Calculated properties

clean TiN(100) vs. a-SiO2 with 4.1 OH/nm², initial uptake of MoOCl4 after the inhibitor butylphosphonic acid (100 Pa; a layer with a one-molecule gap in each cell wherever it stays), precursor at 10 Pa
functional: transition-state theory on r2SCAN+rVV10 (no better than guessing on published processes)
remark: this method missed its lab check on sticking probabilities; first steps on ideal surfaces, not a film's selectivity; one patch of a glass that a learned potential made; the slab has a lower form; this approach missed its lab check on selectivity; uptake on SiO2 is rough; uptake on TiN(100) may be too low
log10 of the uptake rate on TiN(100) over that on SiO2 at 250 °C: 8.3
log10 of the uptake rate on TiN(100) over that on SiO2 at 400 °C: 6.6
log10 of the uptake rate on TiN(100) over that on SiO2 at 550 °C: 5.2